Computed values

Ga4AlAs5 [I-4], +0.5% biaxial strain in the (001) plane by SCAN → hole mass (harmonic mean over directions) 0.152 m_e, energy relative to the unstrained cell 0.411 meV/atom, mean in-plane stress, positive in tension 0.599 GPa
AlGa<sub>2</sub>N<sub>2</sub>P [P3m1] by PBEsol → volume 13.7 Å³ per atom
MgAl2GeN4 [I-42m] by PBEsol → bulk modulus 182 GPa
In2ZnN [Cmcm] by r2SCAN → lattice constant a 3.353 Å, lattice constant b 16.58 Å, lattice constant c 4.868 Å, density 7.586 g/cm³, mean distance to the nearest neighbour 2.423 Å, shortest distance from In to its first shell of neighbours 2.289 Å